[DFT (PBEsol)] rhombohedral AgAl [#166], point defect In(Ag), 1 in 16: near-Fermi-level density of states (DOS, window half-width ≈ 0.4 eV) = 0.331 states/eV per atom
[DFT (PBEsol)] orthorhombic ScAlGa [#74]: calculated density = 4.555 g/cc, average nearest-neighbor distance = 2.773 Å, lattice constant a = 5.251 Å, lattice parameter b = 5.299 Å, unit cell dimension c = 7.423 Å, average distance from Al to its 6 nearest neighbors = 2.629 Å
[BLYP] tetragonal PtPd₂NiSi₂ [#115], point defect Au(Pt), 1 in 4: near-Fermi-level density of states (DOS, window half-width ≈ 0.4 eV) = 0.451 states/eV per atom
[PW91] monoclinic ordered Ga₀.₇₅Al₀.₂₅N [#6] (remark: doubtful: it includes the strain energy of another functional's geometry): E_f = -0.7 eV atom⁻¹
[DFT (PBE)] rhombohedral GaAlO₃ [#161], (112̄0) slab, 7.3 Å film: ionization energy = 7.1 eV
[DFT-LDA] Sr2Pb2O3S [Fmm2], neutral S vacancy, 32-atom cell: theoretical largest energy gap near the Fermi level = 0.348 eV, theoretical HOMO-LUMO gap = 0.000 eV
[DFT (PBE)] tetragonal Zr₂PtZn [#99]: near-Fermi-level density of states (DOS, window half-width ≈ 0.2 eV) = 0.596 states/eV per atom
[DFT (PBE)] monoclinic ordered Cd₀.₇₅Hg₀.₂₅S₀.₅Se₀.₅ [#8], (0 1 0) slab, 6.5 Å film: theoretical minimum direct band gap = 1.561 eV
[DFT (PBE)] orthorhombic ordered InP₀.₂₅As₀.₅Sb₀.₂₅ [#38], point defect Sb(P)⁰, 32-atom cell, from the pure elements: formation energy E_f = 0.2 eV
[mBJ] orthorhombic lead chloride, point defect Au(Pb), 1 in 8: net μ_spin per cell = 1 μ_B, highest spin moment of any atom = 0.471 μ_B
[r2SCAN meta-GGA] orthorhombic Y₃AgAu₂Mg₃ [#38]: average distance from Au to its 6 nearest neighbors = 2.896 Å
[DFT (PBE)] cubic Co₃Cu [#221], (1 1 1) slab, 4.1 Å film: near-Fermi-level density of states (DOS, window half-width ≈ 0.2 eV) = 0.890 states/eV per atom, highest spin moment of any atom = 1.796 μ_B